Crystal  Symmetry  Method  Reflectivity (450 nm) [%]  Reflectivity (550 nm) [%]  Reflectivity (633 nm) [%]  Reflectivity (650 nm) [%]
intermetallic Mg5ZnGa6  Immm  r2SCAN  79  79  78  77
intermetallic SrMg2Au2  P4/mmm  r2SCAN  77  80  81  81
BaZrAs2 (barium zirconium arsenide)  R-3m  r2SCAN+rVV10  29  35  40  41
SrSnS2F  P4/nmm  r2SCAN  22  17  24  24
intermetallic Ti3Fe2Ga  P4/mmm  r2SCAN  50  52  55  55
intermetallic La6Rh2In  C2/m  r2SCAN  53  57  59  59
Ti2CrIr2PdAl2  P-4m2  r2SCAN  45  49  50  49
intermetallic Ca3Mg7Ga4  C2/m  r2SCAN  64  63  63  64
intermetallic Zr3Ag5  P4/mmm  r2SCAN  60  67  71  70
Dy2Ni12P7 (dysprosium nickel phosphide)  P-6  r2SCAN  40  46  49  49
ZrNiC (zirconium nickel carbide)  P-62m  r2SCAN  43  45  47  45
intermetallic YbGa2  P6/mmm  r2SCAN  58  59  51  49
intermetallic Ba2Pt  P4_2/mnm  r2SCAN  17  44  55  57
intermetallic YZn2Ga  P6_3/mmc  r2SCAN  62  66  64  64
NaNbB4 (sodium niobium boride)  P6/mmm  r2SCAN  39  44  47  47
intermetallic Ni4Zn  R-3m  r2SCAN  64  67  68  68
Pd8Ge (palladium germanide)  I4/mmm  r2SCAN  61  66  68  68
WMoNiP3 (tungsten molybdenum nickel phosphide)  C2/m  r2SCAN  48  52  52  52
intermetallic Pd4Ag2Au3  C2/m  r2SCAN  53  58  61  61
intermetallic Sc2Pt4InAl  P-3m1  r2SCAN  47  42  49  51
Ru4ZnSi3 (ruthenium zinc silicide)  P4/mmm  r2SCAN  43  37  28  27
CaMo2Si2C  P4/mmm  r2SCAN  45  55  59  58
SrZnGa2Ge (strontium zinc gallium germanide)  Imm2  r2SCAN  61  58  53  54
intermetallic HfAuZn2  P4/mmm  r2SCAN  42  51  60  62